Simulation summary

reaction Ru(dmbd)(CO)3* → Ru(CH3C(CH)C(CH2)CH3)(CO)3* + H* on Ru(10-15) precovered with 5.9 O per nm², 1.69 nm² cell, dmbd: 2,3-dimethylbutadiene by optB88-vdW//rev-vdW-DF2 (remark: the same calculation in rev-vdW-DF2 missed its lab check on clean surfaces' barriers; the search may have missed a lower arrangement of the layer; the clean surface was searched harder than the layer; it binds differently on the clean surface) → ΔEa,app (covered − clean), with gas-phase reference states 2.33 eV
*HCHO → *CH2 + *O on Mo(110) predosed with fluorine to 10.7 atoms nm⁻², 1.12 nm² cell by r²SCAN+rVV10//rev-vdW-DF2 (remark: the same calculation in rev-vdW-DF2 missed its lab check on clean surfaces' barriers; the layer has a lower arrangement that the search missed; the layer rearranges into a higher form than its reference, and a lower one may exist) → ΔEa,app (covered − clean), with gas-phase reference states 0.45 eV
*Rh(CH2CHCH2)3 → *Rh(CH2CHCH2)2(CH2CHCH) + *H on Rh(111) predosed with oxygen to 5.1 atoms nm⁻², 1.57 nm² cell by r²SCAN+rVV10//rev-vdW-DF2 (remark: the same calculation in rev-vdW-DF2 missed its lab check on clean surfaces' barriers; the slab's lower magnetic state isn't used; it binds differently on the clean surface) → ΔEa,app (covered − clean), with gas-phase reference states 0.12 eV
the reaction CH3OH* → CH3O* + H* on Ir(111) precovered with 1.9 hfac per nm², 1.61 nm² cell, hfac: hexafluoroacetylacetonate by r²SCAN+rVV10//rev-vdW-DF2 (remark: the same calculation in rev-vdW-DF2 missed its lab check on clean surfaces' barriers; the barrier may be too high, as the path starts above the reactants' lowest state; the clean surface's cell may differ in width) → ΔEa,app (covered − clean), with gas-phase reference states 0.02 eV